Q: What does DD-PBE0 give for one N atom replacing one O atom in amorphous In-Ga oxide (In:Ga atomic ratio 1:1) (remark: a learned potential made the glass; not checked against measurements, and a related check on crystals missed; a single hole may be bound too weakly)?
A: The standard deviation over sites of the effective correlation energy U is 0.63 eV.

Q: What does r²SCAN-D4//ωB97X-D3(BJ) give for the gas-phase dissociative electron attachment e⁻ + ZnEt2 → ZnEt + C2H5⁻ (remark: not checked against measurements)?
A: The 0 K thermochemical limit for the reaction is 2.99 eV.

Q: What does RPBE//rev-vdW-DF2 give for the elementary step *Al(CH₃)₃Cl + *MoOCl₂ → *Al(CH₃)₂Cl + *MoO(CH₃)Cl₂ on the Mo(110) surface (remark: a pose with a barely broken bond is lower; close to its periodic image, so may depend on the cell's size; a lower path, on which other bonds change too, may exist; only an estimate, as no saddle converged)?
A: The activation energy relative to the separately adsorbed reactants is 1.05 eV.

Task: estimate the B2GP-PLYP-D3(BJ)//ωB97X-D3(BJ) result for the gas-phase dissociation BH2(NEt2) → BH(NEt2) + H (remark: not checked against measurements).
Answer: bond dissociation energy D_0 4.45 eV

Q: What does B2GP-PLYP-D3(BJ)//ωB97X-D3(BJ) give for gaseous Ge(NMe2)2 (name: bis(dimethylamido)germanium) (remark: not checked against measurements; spin-contaminated)?
A: The vertical ionization potential is 7.65 eV.

Task: estimate the HSE06 (partly with r²SCAN force constants) + T-matrix and Boltzmann transport result for a Ta dopant on an In site in IGZO (ZnInGaO₄) (R3m, #160) (ordered host, defect charge +2, defect density 1E20/cm³, carrier scattering of phonons omitted, direction-averaged) (remark: the same calculation in r2SCAN missed its lab check on dopants that give free carriers; the defect's scattering is probably a little low; the real, disordered material conducts heat much less well; probably a little high, from the phonon mesh).
Answer: relative lowering of the 300 K lattice thermal conductivity 20 % and defect-induced thermal resistivity at room temperature 10 m K/kW

Task: estimate the HSE06 on r²SCAN geometries result for an O atom (neighbours Ga at 1.88 Å (which has 3 O), Zn at 2.04 Å (4 O), Zn at 2.10 Å (4 O), Zn at 2.16 Å (5 O); 3.1 Å from the defect) at an O vacancy (charge +1; the missing O was bonded to 1 Ga and 2 Zn; nearest metals Zn at 1.7 Å, Ga at 1.7 Å, Zn at 2.3 Å, Zn at 2.6 Å and Ga at 3.3 Å) in amorphous phase of In-Ga-Zn-O with 1:3:6 cation stoichiometry (remark: a learned potential made the glass; this form is never the stable one in HSE06).
Answer: atomic s spin population ρ_s in the PAW sphere 0.004 electrons and p contribution to the atom's net spin in its projector augmented-wave (PAW) sphere 0.064 electrons

Q: What does r²SCAN+rVV10//rev-vdW-DF2 give for Mo(NH)F₂* → Mo(HF)NF* on the Mo/N-terminated β-Mo₂N(001) surface (remark: this method puts whole depositions too far uphill)?
A: The reaction energy at infinite separation of the adsorbed species is 1.88 eV.